First-principles data

AgZr3 (Pm-3m); DFT (PBE); lowest ω_opt(Γ) (< 0 if imaginary) 107.5 1/cm
Hf3Si3N8 (R3); PET-OMat-S (machine-learned potential); polycrystalline shear modulus in the Voigt-Reuss-Hill approximation 78.08 GPa; Hill Young's modulus E_H 201.8 GPa; elastic constant C11 232.5 GPa; elastic constant C12 98.46 GPa; elastic constant C13 114.8 GPa; elastic constant C33 379.6 GPa
ordered Ba0.5Sr0.5TiO3 (P4/mmm), P4/mmm chemical order, 33% hetero-pairs; PBE0; calculated E_g 3.93 eV; vs measured: Ba0.5Sr0.5TiO3 (alloy, Pm-3m): optical gap = 3.05 eV (film, spin-coated at 5500 rpm on Si(100), annealed 850 C, reflectance Tauc plot)
ordered Ni2Ge0.5Si0.5 (Pmn2_1); DFT (PBEsol); V/N 11.1 A^3/atom
Ba3ZrSn2O9 (P4/mmm), at 8 GPa; DFT (PBEsol); unit cell dimension a 4.098 angstrom; c lattice constant 12.22 angstrom; ρ 7.156 g/cc; mean NN distance 2.207 angstrom; minimum first-shell coordination distance d_min of O 2.024 angstrom; maximum first-shell bond length around oxygen 2.062 angstrom
Ga2Ag (P4/mmm); PET-OMat-S (machine-learned potential) (remark: without LO-TO splitting); maximum zone-center phonon frequency (no LO-TO splitting) 219 1/cm
CuCl2 (P4/mmm); PBE+D3(BJ) (remark: doubtful); DOS within ~0.2 eV of E_F 0.560 states/eV per atom
InGa2As3 (P63mc); DFT (PBE); elastic constant C44 26.84 GPa; Poisson's ratio (Hill) 0.255; empirically estimated Vickers hardness 4.831 GPa; longitudinal acoustic velocity (polycrystalline average) 4.346 km s⁻¹; polycrystalline shear wave velocity 2.491 km s⁻¹; Debye characteristic temperature from elastic data 279.1 K